Task: estimate the r2SCAN+rVV10 result for the reaction B-C + CH3OH → B-OCH3 + H-C of one molecule with one B-C bond in Si₂₈B₂₄N₅₄C₈H₁₀ model of amorphous SiBCN with 8 at.% hydrogen (at one 1.6 Å bond picked as typical, with the attacked B bonded to 2 N and 1 C, and the leaving C to 4 B at angles of 108°, 118° and 119° to the bond) (remark: this method missed its lab check on reaction energies; the glass is a bond-switching model; this glass's gap and easiest reactions may be those of defects).
Answer: Gibbs energy of reaction Δ_rG (25 °C, all partial pressures 1 bar) 1.37 eV, Gibbs energy of reaction Δ_rG (400 °C, all partial pressures 1 bar) 2.15 eV and Gibbs energy of reaction Δ_rG (900 °C, all partial pressures 1 bar) 3.15 eV

Q: What does r2SCAN+rVV10 give for the reaction Si-O + NH3 → Si-NH2 + H-O of one molecule with one Si-O bond in CaMgSi₂O₆ (amorphous) (at one 1.65 Å bond picked for a low product, with the attacked Si bonded to 4 O, and the leaving O to 1 Si and 2 Mg at angles of 113° and 125° to the bond) (remark: this method missed its lab check on reaction energies; a learned potential made the glass; other bonds change too; the search is unsure in glasses with a metal)?
A: The Gibbs energy of reaction Δ_rG (25 °C, all partial pressures 1 bar) is 0.48 eV, the Gibbs energy of reaction Δ_rG (400 °C, all partial pressures 1 bar) is 1.11 eV and the Gibbs energy of reaction Δ_rG (900 °C, all partial pressures 1 bar) is 1.90 eV.

Q: What does r2SCAN+rVV10 give for the reaction B-O + H2 → B-H + H-O of one molecule with one B-O bond in borosilicate glass (BSG) with 4 B atoms per 15 Si atoms (Si₃₀B₈O₇₂ cell) (at one 1.36 Å bond picked as typical, with the attacked B bonded to 3 O, and the leaving O to 1 B and 1 Si at an angle of 125° to the bond) (remark: this method missed its lab check on reaction energies; the glass is a bond-switching model; the attacked bond doesn't fully break)?
A: The Gibbs energy of reaction Δ_rG (25 °C, all partial pressures 1 bar) is 1.48 eV, the Gibbs energy of reaction Δ_rG (400 °C, all partial pressures 1 bar) is 1.97 eV and the Gibbs energy of reaction Δ_rG (900 °C, all partial pressures 1 bar) is 2.63 eV.

Q: What does r2SCAN+rVV10 give for the reaction Si-O + H2S → Si-SH + H-O of one molecule with one Si-O bond in Si₂N₂O (amorphous) (at one 1.63 Å bond picked for a low transition state, with the attacked Si bonded to 3 O and 1 N, and the leaving O to 2 Si at an angle of 122° to the bond) (remark: this method missed its lab check on reaction energies; a learned potential made the glass; the attacked bond doesn't fully break)?
A: The Gibbs energy of reaction Δ_rG (25 °C, all partial pressures 1 bar) is 0.92 eV, the Gibbs energy of reaction Δ_rG (400 °C, all partial pressures 1 bar) is 1.55 eV and the Gibbs energy of reaction Δ_rG (900 °C, all partial pressures 1 bar) is 2.35 eV.

Task: estimate the r2SCAN+rVV10 result for the reaction B-O + CH3OH → B-OCH3 + H-O of one molecule with one B-O bond in BPSG (Si₂₈B₆P₄O₇₅ model, Si:B:P = 14:3:2) (at one 1.37 Å bond picked for a low transition state, with the attacked B bonded to 3 O, and the leaving O to 1 B and 1 Si at an angle of 125° to the bond) (remark: this method missed its lab check on reaction energies; the glass is a bond-switching model).
Answer: Gibbs energy of reaction Δ_rG (25 °C, all partial pressures 1 bar) 0.34 eV, Gibbs energy of reaction Δ_rG (400 °C, all partial pressures 1 bar) 0.98 eV and Gibbs energy of reaction Δ_rG (900 °C, all partial pressures 1 bar) 1.80 eV

Q: What does r2SCAN+rVV10 give for the reaction As-As + H2 → As-H + H-As of one molecule with one As-As bond in As₂Se₃ (amorphous) (at one 2.54 Å bond picked for a low transition state, with the attacked As bonded to 2 Se and 1 As, and the leaving As to 2 Se and 1 As at angles of 84° and 99° to the bond) (remark: this method missed its lab check on reaction energies; a learned potential made the glass)?
A: The Gibbs energy of reaction Δ_rG (25 °C, all partial pressures 1 bar) is 1.19 eV, the Gibbs energy of reaction Δ_rG (400 °C, all partial pressures 1 bar) is 1.66 eV and the Gibbs energy of reaction Δ_rG (900 °C, all partial pressures 1 bar) is 2.28 eV.

Task: estimate the r2SCAN+rVV10 result for the reaction Si-O + CH3OH → Si-OCH3 + H-O of one molecule with one Si-O bond in Si₄₀O₄₀N₁₈C₁₀H₁₄ model of amorphous SiOCN with 11 at.% hydrogen (at one 1.62 Å bond picked as typical, with the attacked Si bonded to 2 O and 2 N, and the leaving O to 2 Si at an angle of 130° to the bond) (remark: this method missed its lab check on reaction energies; the glass is a bond-switching model).
Answer: Gibbs energy of reaction Δ_rG (25 °C, all partial pressures 1 bar) 1.85 eV, Gibbs energy of reaction Δ_rG (400 °C, all partial pressures 1 bar) 2.59 eV and Gibbs energy of reaction Δ_rG (900 °C, all partial pressures 1 bar) 3.54 eV

Q: What does r2SCAN+rVV10 give for the reaction Zn-O + NH3 → Zn-NH2 + H-O of one molecule with one Zn-O bond in amorphous ZnSnO3 (at one 2.1 Å bond picked as typical, with the attacked Zn bonded to 6 O, and the leaving O to 3 Zn and 1 Sn at angles of 89°, 107° and 148° to the bond) (remark: this method missed its lab check on reaction energies; a learned potential made the glass; other bonds change too; the search is unsure in glasses with a metal; the energy may include a settling of the glass)?
A: The Gibbs energy of reaction Δ_rG (25 °C, all partial pressures 1 bar) is 2.04 eV, the Gibbs energy of reaction Δ_rG (400 °C, all partial pressures 1 bar) is 2.73 eV and the Gibbs energy of reaction Δ_rG (900 °C, all partial pressures 1 bar) is 3.63 eV.